Calculated properties

When a neutral Ge vacancy (site 2 of 2) in BaIr4Ge6 (space group I-42m) (33-atom cell) is calculated with r2SCAN, the density of states within about 0.4 eV of the Fermi level is 0.261 states/eV per atom.

We ran optB88-vdW on ZnTi<sub>2</sub>N MAX phase and found that its density of states within about 0.4 eV of the Fermi level is 0.573 states/eV per atom.

We ran HSE06 on neutral V<sub>Mg</sub> in ordered Mg<sub>0.5</sub>Zn<sub>0.5</sub>Sc (space group P4mm, No. 99) (32-atom cell) and found that its density of states within about 0.4 eV of the Fermi level is 0.728 states/eV per atom.

We ran r2SCAN on neutral Ti<sub>Zr</sub> (site 1 of 3) in TiZr<sub>5</sub>N<sub>6</sub> (space group P-3m1, No. 164) (36-atom cell) and found that its density of states within about 0.4 eV of the Fermi level is 0.351 states/eV per atom.